{"compound": "wurtzite Al0.67Sc0.33N alloyed with B at 8.33% of the cation sites", "system": "(0001) film at +1% biaxial strain, one quasi-random Al28Sc16B4N48 cell, single domain", "method": "DFT (r2SCAN)", "remark": "not checked against measurements", "C11 [GPa]": 294, "C12 [GPa]": 141, "C13 [GPa]": 121, "C33 [GPa]": 181, "C44 [GPa]": 105}